Simulation summary

Nb₂Hf₃N₅ [R3̄m] was studied in DFT-r2SCAN, where its cell length a equals 3.157 angstrom, its c lattice constant equals 38.86 angstrom, its D_calc equals 11.75 g/cm^3, its mean nearest-neighbour (NN) spacing equals 2.229 angstrom, its minimum first-shell distance around N equals 2.207 angstrom and its maximum distance from N to its first-shell neighbors equals 2.255 angstrom.

zinc-blende CdS [F-43m] (+1.5% biaxial strain in the (111) plane) was studied in DFT-PBEsol, where its cell length a equals 5.865 angstrom, its D_calc equals 4.758 g/cm^3, its mean nearest-neighbour (NN) spacing equals 2.533 angstrom, its minimum first-shell distance around S equals 2.533 angstrom, its maximum distance from S to its first-shell neighbors equals 2.542 angstrom and its out-of-plane strain ε_⊥ for the (111) orientation equals -1.358 %. When unstrained CdS (cubic, F-43m) is measured, a = 5.81 Å. When unstrained CdS (zincblende, F-43m) is measured, the density is 4.87 g/cm³ (300 K).